Compound  Symmetry  Method  Average plasma frequency [eV]
orthorhombic MoN2Y  Pnma  r²SCAN, from the Fermi surface  1.92
trigonal AsTe2  P-3m1  r²SCAN+D4, from the Fermi surface  9.17
rhombohedral Al2Ca3Ge2O12Sr  R3m  r²SCAN+rVV10, from the Fermi surface  2.36
rhombohedral Cl3Sn  R-3c  r²SCAN+rVV10, from the Fermi surface  2.27
hexagonal AuGaMg  P-62m  r²SCAN+rVV10, from the Fermi surface  5.91
cubic Br4Sb  Fd-3m  r²SCAN+rVV10, from the Fermi surface  2.24
monoclinic HfS6Tb3  P2_1/m  r²SCAN+rVV10, from the Fermi surface  1.34
hexagonal B6HfMg2  P6/mmm  r²SCAN, from the Fermi surface  4.38